Calculated properties

α-Al2O3, Ir_i, charge 0, spin 1/2, about C1 symmetry, nucleus: Al with 4 O at 1.76 to 2.01 Å and 1 Ir at 2.18 Å, 2.18 Å from the atom with the most spin by PBEsol on HSE06 geometries (remark: this charge is never the stable one; the isotropic part lacks core polarization) => isotropic ²⁷Al hyperfine coupling a -38.0 MHz, axial ²⁷Al hyperfine coupling b (A∥ = a + 2b) -0.18 MHz
2H-AlN, Se_N, charge 0, spin 1/2, about Cs symmetry, nucleus: Al with 4 N at 1.86 to 1.90 Å, 4.96 Å from the atom with the most spin, mean of 2 alike by DD-PBE0 on HSE06 geometries (remark: the isotropic part lacks core polarization) => isotropic ²⁷Al hyperfine coupling a 39.9 MHz, axial ²⁷Al hyperfine coupling b (A∥ = a + 2b) 1.53 MHz